Computed values

| Compound | Space group | System | Method | Remark | Volume per atom [A^3/atom] |
|---|---|---|---|---|---|
| L21 NbFe2Al | - | - | PET-OMat-S (machine-learned potential) | - | 13.0 |
| YFe2Si2 | I4/mmm, no. 139 | - | PBEsol | - | 14.6 |
| Ta2VC3 | Immm, no. 71 | (100) in-plane biaxial strain of -1.5% | LDA | - | 9.9 |
| Tl2AuCuO2 | C2/m, no. 12 | - | PBE+U+D4 | doubtful: it relaxed to a cell whose proportions differ from the given one's by over 8% | 21.4 |
| Ti2V3MoN6 | P3m1, no. 156 | under an applied pressure of 5 GPa | MACE-MPA-0 (machine-learned potential) | - | 9.1 |
| Al13Os4 | C2/m | +1.5% uniaxial strain along [100] | PET-OMat-S (machine-learned potential) | - | 15.7 |
| Hf2ZrTiS8 | P2/m, no. 10 | - | PBE+D3(BJ) | - | 20.9 |
| Sr2MgGe2O7 melilite | - | - | r2SCAN | - | 14.9 |
| Cu2CdSnO4 | C2/m, no. 12 | - | PBEsol | - | 13.9 |
| LaGaSc2O6 | R3 | -2.4% biaxial strain in the (10-10) plane | PET-OMAD-S+D3(BJ) (machine-learned potential) | - | 11.6 |
| Mn2Fe3Ni5 | P2/m, no. 10 | (001) in-plane biaxial strain of +3% | PBE | - | 12.1 |
| delafossite AgTaN2 | R-3m | +1% biaxial strain in the (0001) plane | PBE | - | 13.9 |
| W2Mo2Ru3Rh | Pm, no. 6 | - | PBEsol | - | 14.4 |
| Mg2ZnO3 | P-3m1, no. 164 | (0001) in-plane biaxial strain of +2% | PBEsol | - | 9.7 |
| WNb2Mo3Co7 | R3m, no. 160 | (11-20) in-plane biaxial strain of +0.75% | PBEsol | - | 12.7 |
| Al3Ga3N4As2 | Amm2, no. 38 | under an applied pressure of 20 GPa | PBE | - | 13.0 |